Calculations on a Ge-for-In substitution (site 1 of 2) in InGa₂N₃ in P3m1, no. 156 (1/6 substitution) with LDA (remark: doubtful) yield a substitutional energy of -0.8 eV.
Calculations on CuGaSTe in R3m, no. 160 with HSE06 (remark: doubtful: the step to a band edge, which was taken from another method's bands, may not hold here) yield a calculated lowest direct band-gap energy E_dir of 1.449 eV.